Computed values

Calculations on Ga2AlB2As5 (Cm) with AK13 (remark: doubtful) yield a mean electron mass of 0.28 m_e.

With AM05, we obtain for FeSn8 (P-62m) a density of states within about 0.2 eV of the Fermi level of 0.640 states/eV per atom.